{"formula": "Hf₃TaN₄", "sg": "P-6m2, No. 187", "xc": "r²SCAN-L", "calculated band gap [eV]": 0.00}
{"formula": "Pb₄SSe₂Te", "sg": "P2/m, No. 10", "case": "(001) biaxial strain, ε∥ = +1.6%, ε⊥ = 0", "xc": "GFN1-xTB (tight binding)", "remark": "without LO-TO splitting", "highest optical phonon frequency at Γ [1/cm]": 213}
{"formula": "BaSiSe₃", "sg": "C2/m, No. 12", "xc": "LDA", "hole effective mass mh* harmonically averaged over directions [m_0]": 1.062}
{"formula": "epsilon-tantalum(III) nitride", "sg": "P-62m, No. 189", "case": "biaxial ε∥ = +1.6%, (0001) plane", "measured": "unstrained TaN (ε, hexagonal, P-62m): band gap = 0 eV (a metal, no gap)", "xc": "HISS+SOC", "calculated band gap [eV]": 0.00}
{"formula": "ZrHf₂S₂Se₄", "sg": "P3m1, No. 156", "xc": "rVV10", "C13 [GPa]": 11.36, "C33 [GPa]": 43.05, "C44 [GPa]": 10.61, "VRH Poisson's ratio": 0.238}
{"formula": "Hf₂N₂O", "sg": "I4/mmm, No. 139", "xc": "r²SCAN", "calculated band gap [eV]": 2.34}
{"formula": "Mo2CoB2", "sg": "Immm", "case": "+0.5% biaxial strain in the (001) plane", "xc": "PET-OMAD-S (machine-learned potential)", "atomic volume [Å³/atom]": 10.1}
{"formula": "In₄As₂PSb", "sg": "I-4, No. 82", "case": "biaxial ε∥ = +2%, (001) plane", "xc": "r²SCAN", "lowest zone-centre optic mode frequency (negative when imaginary) [1/cm]": 54.01}
{"formula": "VNb₄", "sg": "R-3m, No. 166", "case": "with the lattice vectors of VMo₄", "xc": "HSE06", "calculated band gap [eV]": 0.00}
{"formula": "CaF2-type cobalt disilicide", "case": "shear strain of +6.75% between the [110] and [001] directions", "xc": "r²SCAN", "remark": "without LO-TO splitting", "highest optical phonon frequency at Γ [1/cm]": 365}
{"formula": "NiAu5", "sg": "Cmmm", "xc": "r²SCAN-L", "atomic volume [Å³/atom]": 16.9}
{"formula": "HfTiNbAu", "sg": "P4mm", "xc": "HSE06", "electronic DOS in a window of about ±0.2 eV centered on the Fermi energy [states/eV per atom]": 0.803, "Fermi velocity averaged over the Fermi surface [10⁵ m/s]": 4.289}